DFT results

- GeBr<sub>4</sub> (#121), under 6 GPa: r²SCAN+D3(BJ)-ATM (remark: doubtful) harmonic mean of the directional hole effective masses 0.680 m_e
- Sr2Sc2O5 (P4/mmm), on the lattice of Sr2Lu2O5: v2-sregTM average electron effective mass 0.79 m_e
- Al<sub>4</sub>NiPtCu<sub>2</sub> (#42): optPBE-vdW (remark: doubtful: it includes the strain energy of another functional's geometry) energy relative to the P4/mmm ordering -12.00 meV/atom
- PdUSb<sub>2</sub> (#129): SevenNet-l3i5 (machine-learned potential) cell volume per atom 23.0 Å3/atom